Computed values

Crystal; Case; Theory; Remark; Uncorrected oxygen removal energy at the stoichiometric interface with respect to O₂ at 0 K [eV per O removed]
FE Hf₀.₅Zr₀.₅O₂(111) (Pca2_1) between (111)-oriented iridium plates with no voltage across them; 6 cation planes thick, ordered alloy, fcc Ir strained to fit the film, abrupt single-domain model, polarization counted from cubic fluorite, with 1/2 O removed for each outermost cation at its top interface, polarized toward the top interface; PBEsol on r²SCAN+rVV10 geometries; "not checked against measurements; includes any change in the interface's reconstruction"; 2.92